amorphous SiO<sub>2</sub> surface with 4.1 OH groups per nm², band of the rock of CH3 bonded to Si (the highest in wavenumber of 3 such; 2 modes per cell) at the reacting site after the step O-H* + SiMe3(NC4H8) → O-SiMe2(NC4H8)* + CH4, 1.5 nm² cell / r2SCAN+rVV10 (remark: such values missed their lab check in r2SCAN+rVV10; one small patch, and a learned potential made the glass; the product may have lower forms) / intensity-weighted band center in the harmonic approximation 847 cm⁻¹